DFT results

| Compound | Case | Theory | Remark | Result |
|---|---|---|---|---|
| amorphous In-Ga oxide (In:Ga = 1:1) | O atom (of those within 4 Å) whose 1s level changes most at an O vacancy (charge +2) | r2SCAN with half a core hole | such values missed their lab check; a learned potential made the glass; some sites aren't minima in HSE06; some sites include a lasting rearrangement of the glass | site-averaged O K-edge XANES onset energy (3 sites with 3 In nearest neighbors, 0.25 Mb cross-section criterion, 1 eV broadening, energy scale aligned with the measured ZnO peak) 531.01 eV; O K-edge absorption onset averaged over the 9 sites bonded to 3 In and 1 Ga (0.25 Mb threshold, 1 eV broadening, calibrated to the measured ZnO peak) 531.65 eV; site-averaged O K-edge XANES onset energy (3 sites with 4 In nearest neighbors, 0.25 Mb cross-section criterion, 1 eV broadening, energy scale aligned with the measured ZnO peak) 531.45 eV; O K-edge absorption onset averaged over the 9 sites bonded to 1 In and 2 Ga (0.25 Mb threshold, 1 eV broadening, calibrated to the measured ZnO peak) 532.20 eV; centre of gravity of the oxygen K-edge absorption spectrum over 528–548 eV, with 1 eV broadening and calibration to the measured peak of ZnO, averaged across 38 sites 538.70 eV; center of gravity of the O K-edge absorption spectrum between 528 and 548 eV (broadened by 1 eV, calibrated against the measured peak of ZnO, lowest of 38 sites) 537.87 eV |
| amorphous indium zinc oxide with an atomic In:Zn ratio of 5:1 | O atom (neighbours In at 2.09 Å (which has 5 O), In at 2.19 Å (5 O), In at 2.25 Å (6 O)), quenched, defect-free, sample ID 5, 1 eV broadening applied, energy calibrant: measured ZnO peak | LAK with a full core hole on r2SCAN geometries | such values missed their lab check; a learned potential made the glass | onset energy of the oxygen K-edge NEXAFS spectrum at the 0.25 Mb level 530.97 eV; normalized first moment of the O K-edge XAS spectrum over 528–548 eV 537.76 eV; position of the 1st of 4 absorption peaks at the O K edge 532.7 eV; hν at the 2nd of 4 O K-edge absorption maxima 534.8 eV; photon energy at the 3rd of 4 O K-edge absorption maxima 538.9 eV; energy of the 4th of 4 peaks in the oxygen K-edge X-ray absorption spectrum 543.6 eV |
| amorphous In-Ga-Zn oxide (In:Ga:Zn = 2:1:2) | O atom (neighbours Ga at 1.87 Å (which has 4 O), In at 2.06 Å (4 O), In at 2.09 Å (5 O)), defect-free, quenched sample 7, 1 eV broadening, energy scale calibrated to ZnO's measured peak | r2SCAN with half a core hole | such values missed their lab check; a learned potential made the glass | onset energy of the oxygen K-edge NEXAFS spectrum at the 0.25 Mb level 531.68 eV; normalized first moment of the O K-edge XAS spectrum over 528–548 eV 538.73 eV; position of the 1st of 2 absorption peaks at the O K edge 533.2 eV; hν at the 2nd of 2 O K-edge absorption maxima 539.1 eV |
| a-In–Ga–Zn–O with cation ratio In:Ga:Zn = 4:1:1 | O atom (neighbours Zn at 1.96 Å (which has 4 O), In at 2.12 Å (5 O), In at 2.20 Å (6 O), In at 2.24 Å (5 O)), defect-free melt-quenched model 5, after rearrangement to a lower-energy configuration, 1 eV broadening, energies calibrated against the measured peak of ZnO | r2SCAN with half a core hole | such values missed their lab check; a learned potential made the glass | onset energy of the oxygen K-edge NEXAFS spectrum at the 0.25 Mb level 531.90 eV; normalized first moment of the O K-edge XAS spectrum over 528–548 eV 538.37 eV; position of the 1st of 2 absorption peaks at the O K edge 534.0 eV; hν at the 2nd of 2 O K-edge absorption maxima 537.4 eV |